First-principles data

formula	system	theory	remark	300 K emission peak width (FWHM) for capture of a CBM electron by the 0 charge state [eV]
double perovskite Sr2SmSbO6	Si at the Sb position (SiSb)	r2SCAN with HSE06 band edges	further charges may be stable	0.72